Calculated properties

r2SCAN+rVV10 predicts that a Ti atom (in C4H12N2Ti; bonded to 2 N, and to 4 Cu of the surface) of the adsorbed product of the step Ti(NMe2)3* → Ti(NMe2)2* + NMe2* (earlier: Ti(NMe2)4 dissociates at its bond to NMe2) on pristine copper (111) substrate (adsorption density 1.14 nm⁻²) (remark: the product may have lower forms) has a shortest Ti-N bond distance of 1.87 Å, a length of the longest titanium–nitrogen bond of 1.92 Å, a shortest Ti–Cu bond length to the surface of 2.46 Å, a maximum Ti–Cu bond distance to the substrate of 3.09 Å and a vertical distance above the highest heavy atom of the adsorbate-free surface of 2.1 Å.
r2SCAN+rVV10 gives a surface Ti atom (bonded to 5 N, and to Se of the adsorbate; 0.1 Å below the adsorbate-free surface's top heavy atom) beside intact adsorbed H2Se on clean TiN(100) surface (adsorption density 0.86 nm⁻²) a shortest Ti-N bond distance of 2.06 Å, a length of the longest titanium–nitrogen bond of 2.13 Å and a Ti–Se bond length to the adsorbate of 2.81 Å.